Simulation summary

formula; space group; case; method; remark; result
F2H2InLi; R3m; at 6 GPa; optB88-vdW; -; direction-averaged hole mass mh (harmonic mean) 0.789 m0
Na2O6Pt; R-3; -; PBE; doubtful; direction-averaged hole mass mh (harmonic mean) 2.436 m0
GaIn3Se4; -; nanosheet, +2.4% in-plane uniaxial strain perpendicular to the shortest lattice vector; PBE; -; in-plane transverse strain -0.578 %
PdCo2RuGe2; P-6m2; at 20 GPa; PBE; -; change in cell volume -9.363 %